Calculated properties

With RPBE//r2SCAN+rVV10, we obtain for the etch step *ZrF5 + *O + HF(g) + HF(g) → *ZrF5-F + *O-H + HF(g) (HF splitting its H-F bond over ZrF5 and O, with a second HF as the proton's relay) on fluorinated monoclinic ZrO2(-111), with 18.0 F per nm² (1.33 nm² cell) (remark: not checked against measurements; a higher saddle may lie on the way; other bonds change too; the barrier may be largely the molecule's release from another site; the saddle covers only a later part of the step; the surface is metastable, as it has a lower form) an E(TS) − E(adsorbed reactants) of 1.23 eV and an energy of the transition state with respect to the infinitely separated reactants of 1.25 eV.

With PBEsol + transition-state theory with r2SCAN vibrations, we obtain for the Si adatom on Si-terminated I4/mmm Pt2Si(110) (ideal cut, lowest-energy termination) (remark: the same calculation in r2SCAN missed its lab check on pure metals' adatoms; the barrier is too low for transition-state theory) a decimal logarithm of the defect diffusivity in cm²/s for surface migration along [1̄10] at 300 °C of -5.4, a lg(δD) for surface mass transport parallel to [1̄10], δD in cm³/s, T = 100 °C, stoichiometric crystal of -35.5, a lg(δD) for surface mass transport parallel to [1̄10], δD in cm³/s, T = 300 °C, stoichiometric crystal of -26.8 and a lg(δD) for surface mass transport parallel to [1̄10], δD in cm³/s, T = 400 °C, stoichiometric crystal of -24.4.

Calculations on the reaction AlH(CH₃)₂Br* + ScBr₂* → Al(CH₃)₂Br* + ScHBr₂* on the Al/Sc-terminated Al₃Sc(111) surface with r2SCAN+rVV10//rev-vdW-DF2 (remark: this method puts whole depositions too far uphill) yield a ΔEr (each adsorbed species calculated separately) of -0.15 eV.

With PBE0-D3(BJ)//ωB97X-D3(BJ), we obtain for the gas-phase ion-pair formation e⁻ + AlMe2Et → AlMe2⁺ + C2H5⁻ + e⁻ (remark: not checked against measurements) a 0 K thermochemical threshold energy of 9.69 eV.

Calculations on polar orthorhombic (Pca2_1) Hf₀.₅Zr₀.₅O₂, W on 6.25% of cation sites, compensating cation vacancies on 3.12% of cation sites (stress-free, one quasi-random Zr15Hf14W2O64 cell) with r2SCAN+rVV10 (remark: not checked against measurements) yield a cell length a of 5.254 Å, a b-axis lattice constant of 5.018 Å and a lattice parameter c of 5.051 Å.

Calculations on an isolated pair of neutral Cr and Rh atoms (lowest electronic state found, spin-unrestricted) with scalar-relativistic r2SCAN yield a S² expectation value at an internuclear distance of 1.2 Å of 3.76, a S² expectation value at an internuclear distance of 1.3 Å of 3.76, a S² expectation value at an internuclear distance of 1.4 Å of 3.77, a S² expectation value at an internuclear distance of 1.5 Å of 3.78, a S² expectation value at an internuclear distance of 1.6 Å of 3.94 and a S² expectation value at an internuclear distance of 1.8 Å of 4.02.

With harmonic transition-state theory on RPBE//rev-vdW-DF2, we obtain for the reaction BF3* → BF2* + F* on Rh(211) a log10 of the site-normalized backward rate constant in s⁻¹ at unit coverages, 300 °C of 9.2 and a log10 of the fraction of gas-phase collisions with the surface that lead to reaction at 300 °C of -12.3.

With r2SCAN+rVV10, we obtain for Cu_4 on clean Si(100)-p(2×2) with buckled dimers (lowest flat-lying form) a r_min(Cu-Cu) within the cluster of 2.39 Å, a min. distance to a surface silicon atom of 2.35 Å, a total Bader charge of the cluster of 0.23 e, a net spin magnetisation of the cluster by Hirshfeld partitioning of 0.0 μ_B and a cluster–support adhesion energy, E_adh (gas-phase cluster fixed in the adsorbed geometry as reference, positive for binding) of 8.47 eV.